amorphous Ta73Si27 oxide by r2SCAN+rVV10 (remark: a learned potential made the glass) => harmonic heat capacity (100 K) 0.141 J/(g K), harmonic heat capacity (150 K) 0.207 J/(g K), harmonic heat capacity (200 K) 0.258 J/(g K), harmonic heat capacity (250 K) 0.299 J/(g K), harmonic heat capacity (300 K) 0.330 J/(g K), harmonic heat capacity (400 K) 0.375 J/(g K)
S60As22Ga18 glass by r2SCAN+rVV10 (remark: a learned potential made the glass) => harmonic heat capacity (500 K) 0.497 J/(g K), harmonic heat capacity (600 K) 0.503 J/(g K)
glassy Fe60P23Co17 by r2SCAN (remark: a learned potential made the glass) => harmonic heat capacity (100 K) 0.248 J/(g K), harmonic heat capacity (150 K) 0.343 J/(g K), harmonic heat capacity (200 K) 0.395 J/(g K), harmonic heat capacity (250 K) 0.425 J/(g K), harmonic heat capacity (300 K) 0.443 J/(g K), harmonic heat capacity (400 K) 0.464 J/(g K)
Si0.86Zr0.14O0.69N0.88 glass by r2SCAN+rVV10 (remark: a learned potential made the glass) => harmonic heat capacity (100 K) 0.187 J/(g K), harmonic heat capacity (150 K) 0.320 J/(g K), harmonic heat capacity (200 K) 0.438 J/(g K), harmonic heat capacity (250 K) 0.539 J/(g K), harmonic heat capacity (300 K) 0.625 J/(g K), harmonic heat capacity (400 K) 0.752 J/(g K)
SiO2-GeO2 glass (44 mol% GeO2, balance SiO2) by r2SCAN+rVV10 (remark: a learned potential made the glass; the cells have voids) => harmonic heat capacity (100 K) 0.240 J/(g K), harmonic heat capacity (150 K) 0.358 J/(g K), harmonic heat capacity (200 K) 0.453 J/(g K), harmonic heat capacity (250 K) 0.533 J/(g K), harmonic heat capacity (300 K) 0.598 J/(g K), harmonic heat capacity (400 K) 0.696 J/(g K)
glassy Fe0.6Ni0.2B0.2 by r2SCAN (remark: a learned potential made the glass) => harmonic heat capacity (100 K) 0.236 J/(g K), harmonic heat capacity (150 K) 0.334 J/(g K), harmonic heat capacity (200 K) 0.393 J/(g K), harmonic heat capacity (250 K) 0.429 J/(g K), harmonic heat capacity (300 K) 0.453 J/(g K), harmonic heat capacity (400 K) 0.481 J/(g K)
Te57S27Sb16 glass by r2SCAN+rVV10 (remark: a learned potential made the glass) => harmonic heat capacity (500 K) 0.243 J/(g K), harmonic heat capacity (600 K) 0.245 J/(g K)
Al0.82Si0.18O0.64N0.64 glass by r2SCAN+rVV10 (remark: a learned potential made the glass) => harmonic heat capacity (100 K) 0.198 J/(g K), harmonic heat capacity (150 K) 0.367 J/(g K), harmonic heat capacity (200 K) 0.522 J/(g K), harmonic heat capacity (250 K) 0.652 J/(g K), harmonic heat capacity (300 K) 0.758 J/(g K), harmonic heat capacity (400 K) 0.907 J/(g K)
amorphous In92Zn8 oxide by r2SCAN+rVV10 (remark: a learned potential made the glass) => harmonic heat capacity (100 K) 0.169 J/(g K), harmonic heat capacity (150 K) 0.243 J/(g K), harmonic heat capacity (200 K) 0.299 J/(g K), harmonic heat capacity (250 K) 0.338 J/(g K), harmonic heat capacity (300 K) 0.366 J/(g K), harmonic heat capacity (400 K) 0.400 J/(g K)
glassy W37Mo26Fe20Si17 by r2SCAN (remark: a learned potential made the glass; some cells are partly ordered) => harmonic heat capacity (100 K) 0.136 J/(g K), harmonic heat capacity (150 K) 0.174 J/(g K), harmonic heat capacity (200 K) 0.193 J/(g K), harmonic heat capacity (250 K) 0.205 J/(g K), harmonic heat capacity (300 K) 0.211 J/(g K), harmonic heat capacity (400 K) 0.219 J/(g K)
Al0.59Hf0.26Si0.15ON0.47 glass by r2SCAN+rVV10 (remark: a learned potential made the glass) => harmonic heat capacity (100 K) 0.149 J/(g K), harmonic heat capacity (150 K) 0.246 J/(g K), harmonic heat capacity (200 K) 0.331 J/(g K), harmonic heat capacity (250 K) 0.401 J/(g K), harmonic heat capacity (300 K) 0.456 J/(g K), harmonic heat capacity (400 K) 0.533 J/(g K)
Al2O3-ZrO2-La2O3-TiO2 glass (26.6 mol% ZrO2, 17.2 mol% TiO2 and 12.5 mol% La2O3, balance Al2O3) by r2SCAN+rVV10 (remark: a learned potential made the glass) => harmonic heat capacity (100 K) 0.193 J/(g K), harmonic heat capacity (150 K) 0.312 J/(g K), harmonic heat capacity (200 K) 0.411 J/(g K), harmonic heat capacity (250 K) 0.489 J/(g K), harmonic heat capacity (300 K) 0.548 J/(g K), harmonic heat capacity (400 K) 0.628 J/(g K)
glassy W67B33 by r2SCAN (remark: a learned potential made the glass) => harmonic heat capacity (100 K) 0.0966 J/(g K), harmonic heat capacity (150 K) 0.123 J/(g K), harmonic heat capacity (200 K) 0.141 J/(g K), harmonic heat capacity (250 K) 0.154 J/(g K), harmonic heat capacity (300 K) 0.164 J/(g K), harmonic heat capacity (400 K) 0.175 J/(g K)
HfO2-ZrO2-Al2O3 glass (40 mol% ZrO2 and 14.3 mol% Al2O3, balance HfO2) by r2SCAN+rVV10 (remark: a learned potential made the glass) => harmonic heat capacity (100 K) 0.143 J/(g K), harmonic heat capacity (150 K) 0.223 J/(g K), harmonic heat capacity (200 K) 0.288 J/(g K), harmonic heat capacity (250 K) 0.338 J/(g K), harmonic heat capacity (300 K) 0.375 J/(g K), harmonic heat capacity (400 K) 0.423 J/(g K)
amorphous Zr93Y7 oxide by r2SCAN+rVV10 (remark: a learned potential made the glass) => harmonic heat capacity (500 K) 0.541 J/(g K), harmonic heat capacity (600 K) 0.559 J/(g K)
Te51As29Sb20 glass by r2SCAN+rVV10 (remark: a learned potential made the glass) => harmonic heat capacity (100 K) 0.180 J/(g K), harmonic heat capacity (150 K) 0.201 J/(g K), harmonic heat capacity (200 K) 0.211 J/(g K), harmonic heat capacity (250 K) 0.215 J/(g K), harmonic heat capacity (300 K) 0.218 J/(g K), harmonic heat capacity (400 K) 0.221 J/(g K)
amorphous W60B40 by r2SCAN (remark: a learned potential made the glass) => harmonic heat capacity (500 K) 0.199 J/(g K), harmonic heat capacity (600 K) 0.204 J/(g K)
amorphous In41Si24Ga22Sn13 oxide by r2SCAN+rVV10 (remark: a learned potential made the glass) => harmonic heat capacity (500 K) 0.519 J/(g K), harmonic heat capacity (600 K) 0.540 J/(g K)
amorphous Al oxynitride with 39% N by r2SCAN+rVV10 (remark: a learned potential made the glass) => harmonic heat capacity (500 K) 1.01 J/(g K), harmonic heat capacity (600 K) 1.06 J/(g K)
SiO2/WO3/Al2O3-doped SnO2 glass (10.5 mol% SiO2, 7.3 mol% WO3 and 4.7 mol% Al2O3) by r2SCAN+rVV10 (remark: a learned potential made the glass) => harmonic heat capacity (100 K) 0.162 J/(g K), harmonic heat capacity (150 K) 0.243 J/(g K), harmonic heat capacity (200 K) 0.307 J/(g K), harmonic heat capacity (250 K) 0.357 J/(g K), harmonic heat capacity (300 K) 0.395 J/(g K), harmonic heat capacity (400 K) 0.445 J/(g K)
Se46As24Sb21Ge9 glass by r2SCAN+rVV10 (remark: a learned potential made the glass) => harmonic heat capacity (100 K) 0.207 J/(g K), harmonic heat capacity (150 K) 0.244 J/(g K), harmonic heat capacity (200 K) 0.261 J/(g K), harmonic heat capacity (250 K) 0.270 J/(g K), harmonic heat capacity (300 K) 0.276 J/(g K), harmonic heat capacity (400 K) 0.281 J/(g K)
amorphous In83Sn17 oxide by r2SCAN+rVV10 (remark: a learned potential made the glass) => harmonic heat capacity (100 K) 0.163 J/(g K), harmonic heat capacity (150 K) 0.236 J/(g K), harmonic heat capacity (200 K) 0.292 J/(g K), harmonic heat capacity (250 K) 0.333 J/(g K), harmonic heat capacity (300 K) 0.361 J/(g K), harmonic heat capacity (400 K) 0.397 J/(g K)
La2O3/ZrO2-doped TiO2 glass (5.3 mol% La2O3 and 5.3 mol% ZrO2) by r2SCAN+rVV10 (remark: a learned potential made the glass) => harmonic heat capacity (100 K) 0.218 J/(g K), harmonic heat capacity (150 K) 0.353 J/(g K), harmonic heat capacity (200 K) 0.460 J/(g K), harmonic heat capacity (250 K) 0.541 J/(g K), harmonic heat capacity (300 K) 0.600 J/(g K), harmonic heat capacity (400 K) 0.676 J/(g K)
In2O3-MgO-ZnO-Ga2O3 glass (32.3 mol% ZnO, 21.9 mol% In2O3 and 7.1 mol% Ga2O3, balance MgO) by r2SCAN+rVV10 (remark: a learned potential made the glass) => harmonic heat capacity (100 K) 0.203 J/(g K), harmonic heat capacity (150 K) 0.305 J/(g K), harmonic heat capacity (200 K) 0.384 J/(g K), harmonic heat capacity (250 K) 0.441 J/(g K), harmonic heat capacity (300 K) 0.481 J/(g K), harmonic heat capacity (400 K) 0.531 J/(g K)
glassy Co57Fe28B8Zr7 by r2SCAN (remark: a learned potential made the glass) => harmonic heat capacity (500 K) 0.425 J/(g K), harmonic heat capacity (600 K) 0.430 J/(g K)
glassy Mo72Ti16Y12 by r2SCAN (remark: a learned potential made the glass; some cells are partly ordered) => harmonic heat capacity (500 K) 0.280 J/(g K), harmonic heat capacity (600 K) 0.281 J/(g K)
amorphous Ti61La39 oxide by r2SCAN+rVV10 (remark: a learned potential made the glass) => harmonic heat capacity (500 K) 0.559 J/(g K), harmonic heat capacity (600 K) 0.577 J/(g K)
TiO2-GeO2-Nb2O5 glass (24 mol% GeO2 and 9.3 mol% Nb2O5, balance TiO2) by r2SCAN+rVV10 (remark: a learned potential made the glass) => harmonic heat capacity (500 K) 0.710 J/(g K), harmonic heat capacity (600 K) 0.738 J/(g K)
Hf0.78La0.22O0.87N0.68 glass by r2SCAN+rVV10 (remark: a learned potential made the glass) => harmonic heat capacity (100 K) 0.120 J/(g K), harmonic heat capacity (150 K) 0.169 J/(g K), harmonic heat capacity (200 K) 0.207 J/(g K), harmonic heat capacity (250 K) 0.235 J/(g K), harmonic heat capacity (300 K) 0.256 J/(g K), harmonic heat capacity (400 K) 0.282 J/(g K)
Al2O3-SiO2-K2O glass (37.4 mol% SiO2 and 16.3 mol% K2O, balance Al2O3) by r2SCAN+rVV10 (remark: a learned potential made the glass; the cells have voids) => harmonic heat capacity (100 K) 0.295 J/(g K), harmonic heat capacity (150 K) 0.445 J/(g K), harmonic heat capacity (200 K) 0.571 J/(g K), harmonic heat capacity (250 K) 0.674 J/(g K), harmonic heat capacity (300 K) 0.758 J/(g K), harmonic heat capacity (400 K) 0.879 J/(g K)
Al0.4Si0.4Ca0.2O1.01N0.39 glass by r2SCAN+rVV10 (remark: a learned potential made the glass) => harmonic heat capacity (100 K) 0.245 J/(g K), harmonic heat capacity (150 K) 0.403 J/(g K), harmonic heat capacity (200 K) 0.537 J/(g K), harmonic heat capacity (250 K) 0.648 J/(g K), harmonic heat capacity (300 K) 0.738 J/(g K), harmonic heat capacity (400 K) 0.867 J/(g K)
Se55As39S6 glass by r2SCAN+rVV10 (remark: a learned potential made the glass) => harmonic heat capacity (500 K) 0.328 J/(g K), harmonic heat capacity (600 K) 0.330 J/(g K)